DFT results

| formula | space group | system | method | remark | result |
|---|---|---|---|---|---|
| LuScB2O6 | R-3 | uniaxial strain ε = +1% along [0001] | CAM-B3LYP | - | calculated VBM–CBM gap 9.9 eV |
| Zn3In2O6 | R3m | - | PBEsol | without LO-TO splitting | ω_max(Γ) 700 cm^-1 |